First-principles data

phosphosilicate glass (PSG) with P:Si = 1:8 (Si32P4O74 model), one CO molecule, static structure, most stable location in one simulation box, center-to-nearest-atom distance in undisturbed glass: 3.23 Å, shortest contact: C···O 3.14 Å
functional: r²SCAN+rVV10
remark: the glass is a bond-switching model
largest harmonic wavenumber of the guest species with the host immobilized: 2170 cm-1
2nd highest harmonic vibrational wavenumber of the guest in the rigid glass: 130 cm-1
3rd largest harmonic wavenumber of the guest species with the host immobilized: 80 cm-1
4th highest harmonic normal-mode frequency of the gas species with the glass network fixed: 70 cm-1
5th highest harmonic normal-mode frequency of the gas species with the glass network fixed: 60 cm-1
6th highest harmonic normal-mode frequency of the gas species with the glass network fixed: 50 cm-1

low-density non-crystalline SiO2, one H2O molecule, saddle-point configuration at one amorphous cell's bottleneck, nearest atom 3.02 Å from the bottleneck center in the gas-free matrix, minimum penetrant–matrix distance H–O 2.19 Å
functional: r²SCAN+rVV10
remark: the glass is a bond-switching model; what the saddle joins is unconfirmed; a lower path may be missing; the top is approximate, as no saddle converged
largest harmonic wavenumber of the guest species with the host immobilized: 3860 cm-1
2nd highest harmonic vibrational wavenumber of the guest in the rigid glass: 3760 cm-1
3rd largest harmonic wavenumber of the guest species with the host immobilized: 1620 cm-1
4th highest harmonic normal-mode frequency of the gas species with the glass network fixed: 340 cm-1
5th highest harmonic normal-mode frequency of the gas species with the glass network fixed: 310 cm-1
6th highest harmonic normal-mode frequency of the gas species with the glass network fixed: 200 cm-1

Si4O5N2 (amorphous), one HF molecule, saddle-point configuration at one amorphous cell's bottleneck, nearest atom 1.86 Å from the bottleneck center in the gas-free matrix, minimum penetrant–matrix distance H–O 1.43 Å
functional: r²SCAN+rVV10
remark: a learned potential made the glass; for the intact gas, which may also react with the glass; the gas reacts beyond the saddle
largest harmonic wavenumber of the guest species with the host immobilized: 3070 cm-1
2nd highest harmonic vibrational wavenumber of the guest in the rigid glass: 1000 cm-1
3rd largest harmonic wavenumber of the guest species with the host immobilized: 790 cm-1
4th highest harmonic normal-mode frequency of the gas species with the glass network fixed: 380 cm-1
5th highest harmonic normal-mode frequency of the gas species with the glass network fixed: 190 cm-1

OSG (SiCOH) with two methyl groups per three Si atoms (modeled as Si27C18O45H54), one CH4 molecule, at rest in the deepest energy well of a single cell, centered 2.68 Å from the closest atom of the undisturbed matrix, with a closest H–H contact of 2.36 Å
functional: r²SCAN+rVV10
remark: the glass is a bond-switching model
7th highest harmonic normal-mode frequency of the gas species with the glass network fixed: 1320 cm-1
8th highest harmonic normal-mode frequency of the gas species with the glass network fixed: 1310 cm-1
9th highest harmonic normal-mode frequency of the gas species with the glass network fixed: 1300 cm-1
10th highest harmonic normal-mode frequency of the gas species with the glass network fixed: 200 cm-1
11th highest harmonic normal-mode frequency of the gas species with the glass network fixed: 150 cm-1
12th highest harmonic normal-mode frequency of the gas species with the glass network fixed: 140 cm-1

borophosphosilicate glass (Si28B6P4O75, B:P:Si = 3:2:14), one NO molecule, at one cell's bottleneck, in a ring of 7 Si, 1 B, 3 P and 11 O atoms, centred 2.27 Å from the nearest atom of the undisturbed glass, closest contact O to O 2.57 Å, at the transition state
functional: r²SCAN+rVV10
remark: the glass is a bond-switching model; the search can miss sites where the gas takes an electron or reacts
largest harmonic wavenumber of the guest species with the host immobilized: 1970 cm-1
2nd highest harmonic vibrational wavenumber of the guest in the rigid glass: 260 cm-1
3rd largest harmonic wavenumber of the guest species with the host immobilized: 190 cm-1
4th highest harmonic normal-mode frequency of the gas species with the glass network fixed: 150 cm-1
5th highest harmonic normal-mode frequency of the gas species with the glass network fixed: 120 cm-1

organosilicate glass (SiCOH) with one methyl group to three Si (modelled as Si30C10O55H30), one HCl molecule, at one cell's bottleneck, in a ring of 13 Si and 13 O atoms, centred 1.07 Å from the nearest atom of the undisturbed glass, closest contact H to O 1.76 Å, at the transition state
functional: r²SCAN+rVV10
remark: the glass is a bond-switching model; one of the path's saddles is unconfirmed, so the barrier may be too low; the top is approximate, as no saddle converged
largest harmonic wavenumber of the guest species with the host immobilized: 2580 cm-1
2nd highest harmonic vibrational wavenumber of the guest in the rigid glass: 600 cm-1
3rd largest harmonic wavenumber of the guest species with the host immobilized: 440 cm-1
4th highest harmonic normal-mode frequency of the gas species with the glass network fixed: 170 cm-1
5th highest harmonic normal-mode frequency of the gas species with the glass network fixed: 70 cm-1

Si36N22C28H54 model of a-SiCN:H at 39 at% H, one H2 molecule, in one cell's bottleneck (nearest atom of the empty glass 1.96 Å from its center), at the TS, where the tightest contact is H···H at 1.84 Å
functional: r²SCAN+rVV10
remark: the glass is a bond-switching model
largest harmonic wavenumber of the guest species with the host immobilized: 4380 cm-1
2nd highest harmonic vibrational wavenumber of the guest in the rigid glass: 490 cm-1
3rd largest harmonic wavenumber of the guest species with the host immobilized: 370 cm-1
4th highest harmonic normal-mode frequency of the gas species with the glass network fixed: 290 cm-1
5th highest harmonic normal-mode frequency of the gas species with the glass network fixed: 190 cm-1

a-SiC:H with 42 at.% H (modeled as Si40C44H60), one H2 molecule, at rest in the deepest energy well of a single cell, centered 2.37 Å from the closest atom of the undisturbed matrix, with a closest H–H contact of 2.11 Å
functional: r²SCAN+rVV10
remark: the glass is a bond-switching model
largest harmonic wavenumber of the guest species with the host immobilized: 4330 cm-1
2nd highest harmonic vibrational wavenumber of the guest in the rigid glass: 410 cm-1
3rd largest harmonic wavenumber of the guest species with the host immobilized: 300 cm-1
4th highest harmonic normal-mode frequency of the gas species with the glass network fixed: 260 cm-1
5th highest harmonic normal-mode frequency of the gas species with the glass network fixed: 200 cm-1
6th highest harmonic normal-mode frequency of the gas species with the glass network fixed: 130 cm-1